{"compound": "V_O with 2 added H near the a-ZrO2/a-Al2O3 interface", "system": "d_int = 0.1 Å (in a-Al2O3, from interface #1)", "method": "HSE06", "remark": "one site in one model; includes a wider rearrangement of the stack; a lower structure may be missing; the passivant doesn't stay bonded at the defect; not checked against measurements", "binding energy relative to 2 separated H interstitials 4.7 Å deep in amorphous Al2O3 (positive for binding), with the Fermi level at the a-ZrO2 VBM [eV]": 0.26, "EB (bound if positive) relative to 2 separate interstitial H atoms at 4.7 Å in a-Al2O3, for EF = E_midgap(a-ZrO2) [eV]": 0.26}